DFT results

Q: What does r2SCAN+rVV10 give for a film of Ni(001) on scheelite-type HfGeO4(112) (remark: this method failed a lab check: a work of adhesion's change between two substrates)?
A: The reversible work per unit area to separate the interface into two free surfaces is 2.08 J/m^2, the work of adhesion Wad (at most 2γ_metal) is 2.08 J/m^2 and the Young–Dupré contact angle is 107 degrees.

Q: What does r2SCAN+rVV10 give for GdVO4(100) deposited on CdTe(110)?
A: The work per unit area to separate the interface into two free surfaces is 0.59 J/m^2, the shortest nearest-neighbour distance across the interface is 2.30 Å and the interfacial dipole energy is -0.05 eV.